Computed values

The (11-20) surface of BaZn2F6 (space group P-31m) (ending in 2 F over F, from the bulk band edges) was studied in DFT-r2SCAN, where its conduction band minimum below the vacuum level equals 2.41 eV.
P vacancy in BaCaZnP2 (space group Cmc21) (site 4a at 0 0.45 0.51, in the growth that favours it most) was studied in r2SCAN+rVV10 with HSE06 band edges (remark: further charges may be stable), where its formation energy with the Fermi level at midgap equals 1.05 eV.
A H interstitial in orthorhombic-II HfO2 (under the most favorable growth conditions for the defect) was studied in r2SCAN with HSE06 band edges, where its formation energy with the Fermi level at midgap equals 1.45 eV.
An O antisite on the F site in Ca5(BO3)3F (space group Cm) was studied in r2SCAN with HSE06 band edges (remark: further charges may be stable), where its trap level E_t − E_v (0/-1) equals 1.79 eV and its trap depth E_c − E_t (0/-1) equals 4.25 eV.
The Rb vacancy in rubidium strontium thorium sulfide Rb2SrThS4 (space group P2/m) (position 1a, x/a = 0, y/b = 0, z/c = 0) was studied in r2SCAN+rVV10 with HSE06 band edges (remark: further charges may be stable), where its no. of unpaired electrons for defect charge 0 equals 1 and its no. of unpaired electrons for defect charge -1 equals 0.00.
The (011) surface of V2FeGe (space group Ama2) (ending in Fe over V2Ge) was studied in DFT-r2SCAN, where its E_vac − E_F equals 4.03 eV.
Mg on the Ga site in scandium gallium oxide Sc3GaO6 (space group R-3) (Wyckoff position 3b at (0, 0, 0.5), most favourable chemical potential limit for the defect) was studied in r2SCAN with HSE06 band edges (remark: further charges may be stable), where its E_f(q = +1, E_F = E_VBM) equals 2.21 eV, its E_f(q = 0, E_F = E_VBM) equals 2.18 eV and its E_f(q = -1, E_F = E_VBM) equals 3.01 eV.
BiAsTe3(1 0 -2) (space group P21/m) (top layer Te, then BiTe, As and Te, from the bulk band edges) was studied in r2SCAN+rVV10, where its conduction band minimum below the vacuum level equals 4.57 eV.
Within r2SCAN+rVV10, a (1 1 0)-oriented surface of mercury tin selenide Hg2SnSe4 (space group I-4) (top layer half a plane of Se, then Se and HgSn, from the bulk band edges) is found to have a conduction band minimum below the vacuum level of 5.51 eV.
Within DFT-r2SCAN, a (1 0 1)-oriented surface of calcium gallium oxide Ca3Ga2O6 (space group I4/mmm) (top layer GaO, then O, from the bulk band edges) is found to have an ionization energy of 5.10 eV.
The (010) surface of La2CuSbS6 (space group P21/c) (ending in 2 S over La) was studied in DFT-r2SCAN, where its surface energy equals 0.54 J m⁻².
gray As(0001) (top layer As, then As) was studied in r2SCAN+rVV10, where its surface energy equals 0.25 J m⁻².
A H interstitial in Ba3SrSb2O9 (space group P-1) was studied in DFT-HSE06, where its trap level E_t − E_v (+1/-1) equals 3.72 eV and its trap depth E_c − E_t (+1/-1) equals 1.41 eV.
Within r2SCAN with HSE06 band edges, F on the S site in Sr2P2S6 (space group P21/c) (at (0.09, 0.2, 0.94) on a 4e lattice site) (remark: further charges may be stable) is found to have a trap level E_t − E_v (+1/-1) of 1.97 eV and a trap depth E_c − E_t (+1/-1) of 2.30 eV.
Within DFT-r2SCAN, the (001) surface of RbH2PO2 (space group Pnma) (ending in 2 H over Rb, from the bulk band edges) is found to have a conduction band minimum below the vacuum level of 0.10 eV.
Within DFT-r2SCAN, the (131) surface of Sc2CrC3 (space group Pbam) (ending in C over CrC2) is found to have an outward relaxation of surface C atoms relative to the slab center of -0.27 Å.
Within DFT-HSE06, the (01-12) surface of BaMg(CO3)2 (space group R-3m) (ending in O over C, 2 O and BaMg, from the bulk band edges) is found to have a conduction band minimum below the vacuum level of 2.53 eV.
Within DFT-HSE06, N on the O site in ZnSb2O4 (space group P42/mbc) (Wyckoff site 8g, x = 0.18, y = 0.68, z = 0.25) is found to have a trap level E_t − E_v (+3/+2) of 0.27 eV, a trap depth E_c − E_t (+3/+2) of 3.36 eV, a trap level E_t − E_v (0/-1) of 1.14 eV and a trap depth E_c − E_t (0/-1) of 2.49 eV.
Within DFT-HSE06, Be on Al's site next to Ti on Al's site in wurtzite AlN (space group P63mc) is found to have a binding energy (Be_Al^0 + Ti_Al^+1 ⇌ (Be_Al-Ti_Al)^+1, energy cost of separating the pair) of 0.09 eV, a binding energy (Be_Al^-1 + Ti_Al^+1 ⇌ (Be_Al-Ti_Al)^0, energy cost of separating the pair) of 0.69 eV, a binding energy (Be_Al^-1 + Ti_Al^0 ⇌ (Be_Al-Ti_Al)^-1, energy cost of separating the pair) of 0.18 eV and a binding energy (Be_Al^-1 + Ti_Al^-1 ⇌ (Be_Al-Ti_Al)^-2, energy cost of separating the pair) of -0.43 eV.
F on the Se site in Ag5(PO4)Se (space group P4/nmm) was studied in DD-RSH-CAM, where its trap level E_t − E_v (+1/0) equals 0.77 eV, its trap depth E_c − E_t (+1/0) equals 1.08 eV, its trap level E_t − E_v (0/-1) equals 1.03 eV and its trap depth E_c − E_t (0/-1) equals 0.82 eV.
Within DFT-HSE06, a Pt antisite on the Cd site in CdPtGeO5 (space group C2/c) is found to have a trap level E_t − E_v (0/-1) of 1.82 eV and a trap depth E_c − E_t (0/-1) of 0.54 eV.
Within DD-RSH-CAM, Se on P's site in Ba3Sn2P4 (space group P21/c) (site 4e at 0.07 0.68 0.2) (remark: further charges may be stable) is found to have a trap level E_t − E_v (+1/-1) of 1.38 eV and a trap depth E_c − E_t (+1/-1) of 0.05 eV.
A (1 1 1)-oriented surface of zirconium indium nitride Zr6In2N (space group Fm-3m) (top layer Zr3In, then N) was studied in DFT-r2SCAN, where its E_vac − E_F equals 4.01 eV.
Within DFT-r2SCAN, the (01-12) surface of RbK2TbV2O8 (space group P-3m1) (ending in O over KO, from the bulk band edges) (remark: 4f levels left out) is found to have a conduction band minimum below the vacuum level of 2.94 eV.